Calculated properties

## indium zinc oxide (amorphous, 5 In per 1 Zn), O atom (neighbours In at 2.13 Å (which has 4 O), In at 2.13 Å (5 O), In at 2.30 Å (4 O), In at 2.45 Å (6 O); 2.48 Å from the defect) at an O vacancy (charge +1; the missing O was bonded to 3 In and 1 Zn; nearest metals In at 1.7 Å, Zn at 2.4 Å, In at 2.7 Å, In at 2.9 Å and In at 2.9 Å)
HSE06 on r²SCAN geometries results
remark: not checked against measurements; a learned potential made the glass; it may ionize in a larger cell; this form is never the stable one in HSE06
isotropic hyperfine interaction constant of the ¹⁷O nucleus: -120 MHz
¹⁷O hyperfine principal value (smallest in magnitude): -110 MHz
intermediate-magnitude principal value of the ¹⁷O hyperfine tensor: -110 MHz
¹⁷O HFC tensor principal value of greatest magnitude: -141 MHz

## a-In–Ga–Zn–O with cation ratio In:Ga:Zn = 5:1:3, O atom (neighbours In at 2.12 Å (which has 5 O), In at 2.13 Å (5 O), In at 2.17 Å (5 O); 2.41 Å from the defect) at an O vacancy (charge +1; the missing O was bonded to 3 In and 1 Zn; nearest metals Zn at 1.9 Å, In at 2.1 Å, In at 2.2 Å, In at 2.8 Å and Zn at 3.0 Å)
HSE06 on r²SCAN geometries results
remark: not checked against measurements; a learned potential made the glass; it may ionize in a larger cell; this form is never the stable one in HSE06
isotropic hyperfine interaction constant of the ¹⁷O nucleus: -72.9 MHz
¹⁷O hyperfine principal value (smallest in magnitude): -65.4 MHz
intermediate-magnitude principal value of the ¹⁷O hyperfine tensor: -66.3 MHz
¹⁷O HFC tensor principal value of greatest magnitude: -87.1 MHz

## amorphous InGaZnO4, O atom (neighbours Ga at 1.87 Å (which has 3 O), Ga at 1.91 Å (4 O), In at 2.21 Å (5 O); 1.79 Å from the defect) at an O vacancy holding one H (charge 0; as H on metal; the missing O was bonded to 3 In and 1 Ga; nearest metals Ga at 1.7 Å, In at 2.0 Å, In at 2.3 Å, In at 2.5 Å and Ga at 3.4 Å)
r²SCAN results
remark: not checked against measurements; a learned potential made the glass; this form is never the stable one in HSE06
isotropic hyperfine interaction constant of the ¹⁷O nucleus: -70.9 MHz
¹⁷O hyperfine principal value (smallest in magnitude): -61.9 MHz
intermediate-magnitude principal value of the ¹⁷O hyperfine tensor: -62.2 MHz
¹⁷O HFC tensor principal value of greatest magnitude: -88.5 MHz

## indium zinc oxide (amorphous, 1 In per 3 Zn), O atom (neighbours Zn at 1.91 Å (which has 4 O), Zn at 1.98 Å (4 O), Zn at 1.99 Å (5 O), Zn at 2.05 Å (5 O); 3.42 Å from the defect) at an O vacancy (charge +1; the missing O was bonded to 1 In and 3 Zn; nearest metals Zn at 1.9 Å, Zn at 1.9 Å, Zn at 2.5 Å, In at 2.6 Å and In at 3.3 Å)
r²SCAN results
remark: not checked against measurements; a learned potential made the glass; it may ionize in a larger cell; this form is never the stable one in HSE06
isotropic hyperfine interaction constant of the ¹⁷O nucleus: -33.4 MHz
¹⁷O hyperfine principal value (smallest in magnitude): -27.5 MHz
intermediate-magnitude principal value of the ¹⁷O hyperfine tensor: -27.5 MHz
¹⁷O HFC tensor principal value of greatest magnitude: -45.1 MHz

## indium gallium oxide (amorphous, 2 In per 1 Ga), O atom (neighbours Ga at 1.86 Å (which has 5 O), Ga at 1.89 Å (6 O), In at 2.12 Å (5 O); 3.18 Å from the defect) at an O vacancy (charge +1; the missing O was bonded to 1 In and 2 Ga; nearest metals Ga at 2.0 Å, In at 2.1 Å, Ga at 2.6 Å, Ga at 2.9 Å and In at 3.6 Å)
HSE06 on r²SCAN geometries results
remark: not checked against measurements; a learned potential made the glass; the structure isn't a minimum in HSE06; it may ionize in a larger cell; this form is never the stable one in HSE06
isotropic hyperfine interaction constant of the ¹⁷O nucleus: -69.8 MHz
¹⁷O hyperfine principal value (smallest in magnitude): -60.4 MHz
intermediate-magnitude principal value of the ¹⁷O hyperfine tensor: -60.6 MHz
¹⁷O HFC tensor principal value of greatest magnitude: -88.5 MHz

## amorphous In-Ga-Zn oxide (In:Ga:Zn = 1:3:2), O atom (neighbours Zn at 1.94 Å (which has 4 O), In at 2.07 Å (5 O), Zn at 2.07 Å (5 O), In at 2.12 Å (5 O); 2.98 Å from the defect) at an O vacancy (charge +1; the missing O was bonded to 1 In and 2 Zn; nearest metals In at 2.0 Å, Zn at 2.0 Å, Zn at 2.5 Å, In at 3.4 Å and In at 3.4 Å)
r²SCAN results
remark: not checked against measurements; a learned potential made the glass; this form is never the stable one in HSE06
isotropic hyperfine interaction constant of the ¹⁷O nucleus: -53.7 MHz
¹⁷O hyperfine principal value (smallest in magnitude): -43.4 MHz
intermediate-magnitude principal value of the ¹⁷O hyperfine tensor: -43.6 MHz
¹⁷O HFC tensor principal value of greatest magnitude: -74.3 MHz

## amorphous Ga-Zn oxide (Ga:Zn = 5:1), O atom (neighbours Ga at 1.79 Å (which has 3 O), Ga at 1.82 Å (4 O), Zn at 2.08 Å (5 O); 3.11 Å from the defect) at an O vacancy holding one H (charge 0; as H on metal; the missing O was bonded to 2 Ga and 1 Zn; nearest metals Ga at 1.8 Å, Ga at 2.0 Å, Zn at 2.4 Å, Ga at 3.1 Å and Ga at 3.1 Å)
r²SCAN results
remark: not checked against measurements; a learned potential made the glass; this form is never the stable one in HSE06
isotropic hyperfine interaction constant of the ¹⁷O nucleus: -11.1 MHz
¹⁷O hyperfine principal value (smallest in magnitude): 1.4 MHz
intermediate-magnitude principal value of the ¹⁷O hyperfine tensor: 1.8 MHz
¹⁷O HFC tensor principal value of greatest magnitude: -36.5 MHz

## gallium zinc oxide (amorphous, 1 Ga per 5 Zn), O atom (neighbours Zn at 1.94 Å (which has 3 O), Zn at 1.97 Å (4 O), Zn at 2.05 Å (4 O), Zn at 2.14 Å (4 O); 2.52 Å from the defect) at interstitial H (charge 0; as H on metal; nearest metals Zn at 1.7 Å, Zn at 1.7 Å, Zn at 2.4 Å, Ga at 3.0 Å and Ga at 3.3 Å)
r²SCAN results
remark: a learned potential made the glass; this form is never the stable one in HSE06
isotropic hyperfine interaction constant of the ¹⁷O nucleus: -34.5 MHz
¹⁷O hyperfine principal value (smallest in magnitude): -8.1 MHz
intermediate-magnitude principal value of the ¹⁷O hyperfine tensor: -8.5 MHz
¹⁷O HFC tensor principal value of greatest magnitude: -86.8 MHz